{"formula": "trigonal Co2Pt", "sg": "P-3m1", "case": "biaxial ε∥ = +2%, (0001) plane", "xc": "r2SCAN-L", "net magnetic moment μ [μB/atom]": 1.30}
{"formula": "trigonal TaVSSe3", "sg": "P3m1", "xc": "DFT-LDA", "net magnetic moment μ [μB/atom]": 0.01}
{"formula": "tetragonal YFe2Ge2", "sg": "I4/mmm", "xc": "r2SCAN meta-GGA", "net magnetic moment μ [μB/atom]": 1.05}
{"formula": "cubic HfFe2", "sg": "Fd-3m", "xc": "DFT (PBEsol)", "net magnetic moment μ [μB/atom]": 1.00, "experiment": "saturation moment per atom = 0.973 μB (MgCu2 type)"}
{"formula": "tetragonal NpIr2Si2", "sg": "P4/nmm", "xc": "WC", "remark": "not the ground state", "net magnetic moment μ [μB/atom]": 0.70}
{"formula": "trigonal Sn2VS3Te3", "sg": "P3m1", "xc": "PBEsol+SOC", "net magnetic moment μ [μB/atom]": 0.15}
{"formula": "rhombohedral Sc2FeVO6", "sg": "R3", "case": "biaxial ε∥ = -0.8%, (0001) plane", "xc": "HSE06 hybrid DFT", "net magnetic moment μ [μB/atom]": 0.70}
{"formula": "tetragonal MnPd2Ag", "sg": "P4/mmm", "case": "pressurized to 16 GPa", "xc": "HSEsol", "net magnetic moment μ [μB/atom]": 1.17}
{"formula": "tetragonal Co4Ga3Pb", "sg": "P4/mmm", "case": "fixed Co4Ga3Ge cell", "xc": "r2SCAN meta-GGA", "net magnetic moment μ [μB/atom]": 0.24}
{"formula": "NbMnPd6", "sg": "P4/mmm", "xc": "OFR2", "net magnetic moment μ [μB/atom]": 0.57}
{"formula": "B19 TiAu", "case": "pressurized to 7.5 GPa", "xc": "r2SCAN meta-GGA", "remark": "doubtful", "net magnetic moment μ [μB/atom]": 0.54}
{"formula": "rhombohedral RbSmO2", "sg": "R-3m", "case": "uniaxial strain ε = +1.5% along [0001]", "xc": "r2SCAN meta-GGA", "net magnetic moment μ [μB/atom]": 1.25}
{"formula": "FePd4Ni4", "sg": "C2/m", "case": "-1% biaxial strain in the (100) plane", "xc": "HSE06 hybrid DFT", "net magnetic moment μ [μB/atom]": 0.92}
{"formula": "BaYb2NiO5", "sg": "Immm", "case": "+1.5% uniaxial strain along [001]", "xc": "DFT (PBEsol)", "remark": "4f moments left out", "net magnetic moment μ [μB/atom]": 0.12}
{"formula": "CrNi6As", "sg": "P4/mmm", "xc": "DFT (PBEsol)", "net magnetic moment μ [μB/atom]": 0.30}
{"formula": "SrMnZnP", "sg": "P4/nmm", "xc": "DFT (PBEsol)", "net magnetic moment μ [μB/atom]": 0.34}
{"formula": "MnSe2", "sg": "R-3m", "case": "on the lattice of MnS2", "xc": "rev-vdW-DF2", "net magnetic moment μ [μB/atom]": 0.77, "experiment": "MnSe2 (P-3m1): saturation moment per atom = 1.3 μB (monolayer, film, approximate, MBE-grown on GaSe-seeded GaAs)"}
{"formula": "tetragonal Sr2Rh4NiBi3", "sg": "P-4m2", "xc": "r2SCAN meta-GGA", "net magnetic moment μ [μB/atom]": 0.11}
{"formula": "Mn2Fe2Ge2N", "sg": "C2/m", "xc": "r2SCAN meta-GGA", "net magnetic moment μ [μB/atom]": 1.17}
{"formula": "rhombohedral V3Cr3Sb2", "sg": "R32", "case": "fixed V3Mo3Sb2 cell", "xc": "r2SCAN meta-GGA", "remark": "doubtful", "net magnetic moment μ [μB/atom]": 0.39}
{"formula": "rhombohedral Ir3Co4", "sg": "R3m", "case": "uniaxial strain ε = +1% along [1-100]", "xc": "r2SCAN meta-GGA", "net magnetic moment μ [μB/atom]": 1.17}
{"formula": "KTiSe2", "sg": "C2/c", "xc": "r2SCAN meta-GGA", "net magnetic moment μ [μB/atom]": 0.25}
{"formula": "UGeSe", "sg": "I4/mmm", "case": "+1% uniaxial strain along [001]", "xc": "DFT-LDA", "net magnetic moment μ [μB/atom]": 0.59}
{"formula": "layered LiCrO2", "xc": "WC", "remark": "not the ground state", "net magnetic moment μ [μB/atom]": 0.75}